Within r²SCAN+rVV10, monoclinic CdPdBr5 (C2/c, #15) is found to have an electronic density of states at the Fermi level N(E_F) of 0.081 per eV per atom.